[LC-ωPBE-D3(BJ)/SMD//B3LYP-D4] In-P cleavage by aqueous acetic acid in an In(OH)₂(H₂O)-PH₂ cluster representing InP, 3 additional explicit water molecules, 1 M etchant, pathway in which the metal first binds the incoming group (remark: this method missed its lab check; includes the metal's uptake of water; the metal may hold too few waters): Gibbs free energy of the reactant complex relative to the separated reactants at 25 °C = -20.4 kJ mol⁻¹, activation free energy from the separated reactants to the first transition state (In–O bond formation) at 25 °C = -7.0 kJ mol⁻¹, Gibbs energy change at 25 °C from the separated reactants to the first intermediate (bond uncleaved, metal bearing a new group other than water) = -36.7 kJ mol⁻¹, ΔG_TS2 relative to the free reactants (In-O bond forming, T = 25 °C) = -33.7 kJ mol⁻¹, G_rel of intermediate 2 after coordination of a new non-water ligand to the metal and before bond cleavage (25 °C, reference: separated reactants) = -44.0 kJ mol⁻¹, Gibbs energy ΔG of transition state 3 (hydrogen transfer step) with respect to infinitely separated reactants at 25 °C = 42.3 kJ mol⁻¹
[harmonic transition-state theory on rev-vdW-DF2] surface reaction Ir(CH₂CHCH)(CO)₃_ads → Ir(CO)₃_ads + CH₂CHCH_ads over Ir(211) (remark: this method missed its lab check on barriers): log10 of the forward rate constant in s⁻¹ at 200 °C = 10.4, log10 of the forward rate constant in s⁻¹ at 300 °C = 10.8, log10 of the forward rate constant in s⁻¹ at 400 °C = 11.1, lg(k_rev/s⁻¹) at 300 °C, site-normalised, unit coverages = -3.5
[RPBE//rev-vdW-DF2] the reaction AlCl2F* → AlClF* + Cl* on Al-terminated NiAl(100) (remark: this method puts whole depositions too far uphill): ΔE_rxn (species adsorbed separately) = -0.08 eV
[DFT-PBEsol] OH-terminated α-cristobalite SiO₂(101) with 4.9 single Si-OH groups per nm², band of the symmetric C-H stretch of CH2 bonded to C and O (the higher in wavenumber of 2 such; one mode per cell) at the reacting site after the step O-HfCl3* + glycol → O-HfCl2(OCH2CH2OH)* + HCl (earlier: HfCl4 binds at O-H and loses Cl as HCl), 1.6 nm² surface cell (remark: such values missed their lab check in r2SCAN+rVV10; another conformer than in r2SCAN+rVV10; the product may have lower forms): harmonic normal-mode frequency = 2954 cm⁻¹
[LDA on r2SCAN+rVV10 geometries] a shorted capacitor of wurtzite Al0.67Sc0.33N (0001) between Mo(110) electrodes, 8 cation planes thick, ordered alloy with zigzag chains of the rarer cation, bcc Mo strained to fit the film, abrupt single-domain model, with 1/3 N added for each outermost cation at its top interface, polarized toward the top interface (remark: not checked against measurements): n-type Schottky barrier shift at the top interface with respect to the stoichiometric case = 0.14 eV
[DFT-r2SCAN] amorphous gallium-zinc oxide (1:2 Ga:Zn), 11 O atoms (those within 4 Å of the defect) at an O vacancy holding one H (charge -1; as H on metal; the missing O was bonded to 1 Ga and 3 Zn; nearest metals Zn at 1.8 Å, Zn at 1.9 Å, Ga at 2.3 Å, Zn at 2.4 Å and Zn at 3.3 Å) (remark: not checked against measurements; a learned potential made the glass; metals trap two of the electrons, and in HSE06 such forms are almost never as stable as charge +1; includes a lasting rearrangement of the glass; without the cell's charged background, about 0.2 eV higher per unit of positive charge): mean initial-state ΔEB(O 1s) relative to the same atoms with no defect = 0.05 eV
[rev-vdW-DF2] the reaction O3* → O2* + O* on Rh(111) precovered with 9.9 CO per nm², 1.01 nm² cell (remark: this method missed its lab check on clean surfaces' barriers; it may split as it lands): reaction barrier measured from the adsorbed reactant = 0.00 eV
[HSE06 ΔSCF on r2SCAN+rVV10 geometries] fluorinated (001)-oriented m-HfO₂ slab with 7.6 bridge-bonded F atoms per nm², C atom (in C5HF6O2; bonded to 3 F and C; C-F 1.32 to 1.39 Å, C-C 1.55 Å) of reacted hexafluoroacetylacetone (enol) (split into C5HF6O2 (on Hf) and H (on O)), surface coverage 0.95 nm⁻² (remark: not checked against measurements; one of several forms of this termination; the surface is metastable, as it has a lower form; other products may be lower; less sure, as electrons probably drifted into a level that the hole pulls down): chemical shift of the carbon 1s binding energy relative to carbon bound to 3 F and C in Hhfac vapour, with its heavy neighbours 1.34, 1.34, 1.34 and 1.52 Å away = -0.58 eV
[DD-r2SCAN] MgO (magnesia), boron replacing magnesium (B_Mg), spin state with total moment 0 μB for defect charge +1 and 1 μB for defect charge 0 (remark: such values missed their lab check): E_opt (vertical), electron photoionization to the conduction band from charge 0 = 4.05 eV, classical (Franck-Condon) emission energy for radiative hole capture at charge 0 = 4.57 eV
[r2SCAN+rVV10 on rescaled rev-vdW-DF2 geometries] subsurface O_i in Cu(100), oxygen overlayer of 5.1 atoms/nm² (3 per cell), most loosely bound atom at its most stable interstitial site within a depth of 2.15 Å, others left adsorbed (remark: the same calculation in rev-vdW-DF2 missed its lab check on pure metals): energy relative to the O adatom = 1.25 eV
[DFT-r2SCAN] amorphous indium-gallium oxide (3:1 In:Ga), O atom (bonded to 3 In; to 3 In and 1 Ga without the defect; 3.95 Å from the defect) at an O vacancy (charge +2; the missing O was bonded to 3 In and 1 Ga; nearest metals In at 2.1 Å, In at 2.2 Å, In at 2.6 Å, Ga at 2.6 Å and In at 3.6 Å) (remark: such values missed their lab check; a learned potential made the glass): electric quadrupole coupling constant C_Q of the O-17 nucleus = 3.89 MHz, asymmetry parameter of the nuclear quadrupole interaction = 0.56
[r2SCAN+rVV10] MgF₂ surface with (110) orientation, ligand transfer F* + SiCl(CH3)3 → Cl* + SiF(CH3)3, which hands Cl to a top Mg atom (originally bonded to 5 F), 1.58 nm² supercell: Cl-Mg separation at the saddle point (bond formed in the reaction) = 2.46 angstrom, Si-F separation at the saddle point (bond formed in the reaction) = 2.18 angstrom, interatomic Si-Cl distance in the activated complex (bond cleaved by the reaction) = 2.40 angstrom, lower bound on the magnitude of the transition-state imaginary frequency = 124 cm⁻¹
[rev-vdW-DF2//r2SCAN+rVV10] Si(100)-(2×1), with one Cl on each dimer atom, etch step (*Si)2(*SiCl)SiCl + Cl2(g) → (*Si)2SiCl2 + *SiCl2 (Cl2 breaking the Si-Si dimer bond; biaxially strained by -2%), 1.14 nm² cell (remark: not checked against measurements): E_ads = E(surface + reactant) − E(surface) − E(reactant) = -0.18 eV, energy change on forming the product from the separated reactants = -1.20 eV
[DFT-r2SCAN] amorphous indium-gallium oxide (2:1 In:Ga), O atom (bonded to 2 In and 1 Ga; 2.70 Å from the defect) at an O vacancy holding two H (charge 0; as two H on metals; the missing O was bonded to 2 In and 2 Ga; nearest metals Ga at 2.0 Å, Ga at 2.0 Å, In at 2.6 Å, In at 2.6 Å and Ga at 3.5 Å) (remark: not checked against measurements; a learned potential made the glass; with the core hole its sign may differ): initial-state O 1s core-level binding energy shift relative to the O average in the defect-free film = 0.23 eV, defect-induced initial-state shift in the O 1s binding energy of the same atom = -0.20 eV
[PBEsol on r2SCAN geometries] RuSi (ruthenium monosilicide) (space group #221), potassium replacing ruthenium (K_Ru), Δμi ≤ 0 and vacancy E_f ≥ 0 as the only bounds on the rich limits, no limits from other compounds (remark: not checked against measurements; may not be converged with the cell's size): solution energy of K under Ru-rich conditions, relative to bulk K = 7.02 eV, solution energy of K under Si-rich conditions, relative to bulk K = 6.10 eV
[DFT-r2SCAN] In-doped wurtzite CdS (P6₃mc) with In on 1.39% of the Cd sites (2.8×10²⁰ cm⁻³), periodically arranged neutral impurities, cell dimensions from r2SCAN+rVV10 for the undoped crystal, no spin-orbit interaction (remark: not checked against measurements): Fermi level position above the CBM = 0.663 eV